Calculated properties

formula & case & functional & remark & spin-up minus spin-down s-electron count in the atomic PAW sphere [electrons] & p-projected spin density integrated over the atomic PAW sphere [electrons] & spin-up minus spin-down d occupation in the atom's PAW sphere [electrons] \\
\hline
low-density a-InGaZnO4 (ρ = 5.53 g/cm³) & Ga atom (neighbours O at 1.81, 1.85, 1.85 and 1.93 Å; nearest metal Zn at 2.88 Å; 6.28 Å from the defect) at an O vacancy holding one H (charge 0; as H on metal; the missing O was bonded to 1 In, 1 Ga and 1 Zn; nearest metals Zn at 1.8 Å, In at 2.4 Å, Ga at 2.8 Å, In at 3.2 Å and Zn at 3.4 Å) & LAK on r2SCAN geometries & a learned potential made the glass; it may ionize in a larger cell; this form is never the stable one in HSE06 & 0.003 & 0.001 & 0.001 \\